DFT results

DFT-PBEsol run on CaYS2, (110) film, parent-cubic {100} orientation, with a thickness of about 11 Å (remark: doubtful) finished: electron work function = 2.23 eV
DFT-PBEsol run on (10-10)-oriented Ba2NF surface (R-3m, rhombohedral), film thickness 5.7 Å finished: electron work function = 2.04 eV
vdW-DF3-opt2 run on (100)-oriented NbPt6Ni2 surface (C2/m, monoclinic), film thickness 11.0 Å finished: electron work function = 5.41 eV
SOGGA run on (110)-oriented SrNiIn4 surface (Cmcm, orthorhombic), film thickness 8.6 Å finished: electron work function = 3.36 eV
r²SCAN+SOC run on Mg6PtAg2 (P-3m1), (10-11) surface, 14.7 Å film finished: electron work function = 3.39 eV
DFT (LDA) run on Pb2RuBiO6, (001) film, thickness t ≈ 8 Å (ordered-cell indices), Sr substitution at the outermost Pb sites finished: electron work function = 3.21 eV
DFT (LDA) run on VSn2Se6 (P-31m, trigonal), sheet, 2-layer finished: electron work function = 5.85 eV
DFT-PBEsol run on (110)-oriented TiNb3 surface (Fm-3m, cubic), film thickness 9.2 Å finished: electron work function = 4.59 eV
optB86b-vdW run on W2Mo, (101) film, parent-cubic {310} orientation, with a thickness of about 12 Å finished: electron work function = 4.32 eV
HSEsol run on (110)-oriented Ag4Zn surface (C2/m, monoclinic), film thickness 10.2 Å finished: electron work function = 4.07 eV
SCAN+rVV10 run on NbMo4 (I4/m), (100) surface, 10.6 Å film finished: electron work function = 4.28 eV
r²SCAN+SOC run on Sc4TiIr5 (P4/mmm), (110) surface, 6.5 Å film finished: electron work function = 4.28 eV